Computed values

Ga6AlN3As4 (space group No. 44) by DFT-r2SCAN -> average volume per atom 17 Å³ per atom